ωB97M-V/SMD//B3LYP-D4 run on the aqueous cleavage of the Si-O bond of Si(OH)3-OSi(OH)3 (a cluster model of SiO2) by F⁻, 4 further explicit waters, etchant at 1 mol/L, associative path (remark: this method missed its lab check) finished: Gibbs energy barrier at 25 °C (largest rise from the reactants or any minimum reached first) = 55.5 kJ/mol, log10 of the Eyring rate per bond in s⁻¹ (25 °C, 1 mol/L of etchant) = 3.1, log10 of the second-order Eyring rate constant per bond in L mol⁻¹ s⁻¹ (25 °C, dilute limit) = 4.8
RPBE//PBE0-D3(BJ) run on gas-phase reaction BH2N(CH3)2 → CH3NCH2 + BH3 (remark: not checked against measurements) finished: reaction enthalpy at 298 K = 229.6 kJ/mol